First-principles data

## bimolecular gas-phase addition step CH3OH + CrO2Cl2 → CrO(CH3O)(OH)Cl2
ωB97X-D3(BJ) results
H-O distance (broken bond, in the product): 3.32 Å
H-O Mayer bond order (broken bond, in the product): 0.00
Cr-O distance (new bond in the product): 1.71 Å
Cr-O Mayer bond order (new bond in the product): 1.24
H-O distance (new bond in the product): 0.97 Å
H-O Mayer bond order (new bond in the product): 0.92

## transition state of the gas-phase reaction Ru(C6H6) + Si(OH)4 → RuH(OSi(OH)3)(C6H6), triplet path; second reactant: a molecular model of a silanol, in a model with no Si-H; surface modeled: silica
ωB97X-D3(BJ) results
remark: another of the model's groups binds in the highest saddle, which may lie too low
H-O distance (breaking bond): 1.40 Å
H-O Mayer bond order (breaking bond): 0.30
Ru-H distance (forming bond): 1.63 Å
Ru-H Mayer bond order (forming bond): 0.60
Ru-O distance (forming bond): 2.10 Å
Ru-O Mayer bond order (forming bond): 0.43

## transition structure for the gas-phase addition of CH3C(O)OH to the CH2SiH2CH2SiH2 ring to form CH3SiH2CH2SiH2OC(CH3)O, singlet path; second reactant: a molecular model of a carbosilane ring of two Si; surface modeled: a low-k organosilicate
ωB97X-D3(BJ) results
H-O distance (breaking bond): 1.30 Å
H-O Mayer bond order (breaking bond): 0.39
Si-C distance (breaking bond): 2.06 Å
Si-C Mayer bond order (breaking bond): 0.71
H-C distance (forming bond): 1.36 Å
H-C Mayer bond order (forming bond): 0.45